| Compound | Space group | Case | Functional | Result | expt. |
|---|---|---|---|---|---|
| tetragonal Hf₃Si₂ | P4/mbm | -3% equibiaxial strain in (110) | HSE03 | V/N 17 Å³/atom | - |
| hexagonal LaLuO₃ | P6̄m2 | - | r²SCAN | static dielectric constant κ 14 | LaLuO3 (perovskite, Pnma): static permittivity = 22 (single crystal) |